Simulation summary

atomic C on O-precovered Ir(211) (3.7 O/nm²), lateral cell area: 1.09 nm²; rev-vdW-DF2; smallest bond length between C of the adsorbate and Ir of the surface 2.00 Å
amorphous InGaZnO4, O atom (bonded to 1 In and 2 Ga; 3.51 Å from the defect) at an O vacancy holding one H (charge +1; as H on metal; the missing O was bonded to 1 In, 1 Ga and 2 Zn; nearest metals Ga at 1.9 Å, In at 2.3 Å, Zn at 2.6 Å, Zn at 3.1 Å and In at 3.6 Å); r²SCAN (remark: such values missed their lab check; a learned potential made the glass; includes a lasting rearrangement of the glass); ¹⁷O quadrupolar coupling constant C_Q 3.44 MHz; asymmetry η$_Q$ of the quadrupole coupling tensor 0.81